* cubic titanium trialuminide, gold on the aluminum site (Au_Al), substitution level 1/24: HSE06 substitutional energy -1.09 eV
* ordered InP0.5Sb0.5 [Ima2], (010) slab, 11.0 Å slab: PBEsol EA 4.15 eV
* Pt2B [Fddd], neutral vacant platinum site (Va_Pt), cell size N_atoms = 24: r2SCAN average outward movement of the atoms coordinating the defect site 0.231 Å, maximum host-atom displacement 0.599 Å
* CaInF6, (001) film, about 13 Å thick: PBEsol a 6.092 Å, ⟨dNN⟩ 2.088 Å, thickness d from the bottommost to the topmost atom 12.79 Å
* Pt2Ag3 [I4/mmm], (101) slab, 8.3 Å slab: HSE12 computed Eg 0.00 eV
* GeBi2Te4 [R-3m]: LDA computed widest DOS gap near the Fermi level EF 0.601 eV, computed energy of the lowest unoccupied state relative to the highest occupied state 0.601 eV; vs observed: band gap 0.23 eV
* Cu6MoO8 [Pm-3], arsenic on the oxygen site (As_O), substitution level 1/16: r2SCAN (remark: doubtful) largest single-site spin moment (m_max) 0.970 μB
* ordered CaLi4As1.5P0.5 [Pm]: PET-OMat-S (machine-learned potential) transverse acoustic velocity vT in polycrystalline form 3.635 km/s, elastic-constant Debye temperature TD 456.7 K
* MgHf2Zr [P4mm]: SCAN+rVV10 N(E) within ~0.2 eV of EF 0.915 states/eV per atom, mean magnitude of the group velocity on the Fermi surface 2.876 10⁵ m/s
* Mn5Fe2Ni3 [Cmmm]: PBEsol lowest optical-branch frequency at the BZ center (negative for an imaginary mode) 83.79 cm^-1
* FePdSb4 [P21/c], (010) surface, 6.4 Å film: TM (remark: doubtful: the cells may differ in a second way, such as a distortion that only some of them made, so their differences needn't come from the stated change) N(E) within ~0.2 eV of EF 0.517 states/eV per atom
* Sr2VNbO6 [C2/m], barium on the strontium site (Ba_Sr), substitution level 1/6: r2SCAN (remark: doubtful) substitutional energy 0.21 eV
* CsLaTe2 [R3m], sulfur on the tellurium site (S_Te) (site 1 of 2), substitution level 1/14: HSE06 (remark: doubtful: it includes the strain energy of another functional's geometry) substitutional energy -0.57 eV
* CoRu3Ni3 [Imm2]: PBEsol N(E) within ~0.4 eV of EF 1.371 states/eV per atom, degree of spin polarisation around EF -13.67 %, largest single-site spin moment (m_max) 1.361 μB
* NbSiSb [P4/nmm], (101) slab, 9.9 Å slab: r2SCAN+SOC (remark: doubtful: it includes the strain energy of another functional's geometry) surface energy per unit area 1.66 J m-2
* Sc2Ge [P4/nmm], (101) slab, 10.6 Å slab: PBEsol surface energy per unit area 1.62 J m-2
* CaAg2S2 [P-3m1], (11-20) slab, 8.3 Å slab: PBEsol surface energy per unit area 0.67 J m-2
* Ta5B2P [Fmmm], neutral vacant tantalum site (Va_Ta) (4-fold site), 32-atom supercell, elemental reference states: HSE06 (remark: doubtful: it includes the strain energy of another functional's geometry) formation enthalpy 3.43 eV
* Cs2HfCl4Br2 [C2/m], (100) slab, 19.1 Å slab: PBEsol computed Eg 3.68 eV
* CdO [Fm-3m], Te substituting for Cd, 1 in 16: r2SCAN substitutional energy 2.93 eV
* K4ThO4 [C2/m], neutral oxygen self-interstitial (O_i), cell size N_atoms = 27: LDA (remark: doubtful: the moment doesn't fit the electron count, so bands are partly filled on this k-mesh) total spin magnetic moment of the cell 0.568 μB, largest single-site spin moment (m_max) 0.506 μB
* HfZrMoZn [F-43m], (110) slab, 7.0 Å slab: HSE06 work function Φ 4.37 eV
* UFeSi [Pnma], zirconium on the uranium site (Zr_U), doped with 25% zirconium: PBEsol a 6.885 Å, unit-cell parameter b 3.970 Å, c 6.499 Å, average of the 14 shortest interatomic distances from the doping site 2.945 Å, change in cell volume per atom 0.285 %
* Sr3TaTi2O9 [P-3m1], neutral O vacancy (next to 2 Ti), 30-atom cell, from the pure elements: SOGGA (remark: doubtful: it includes the strain energy of another functional's geometry) formation enthalpy 6.27 eV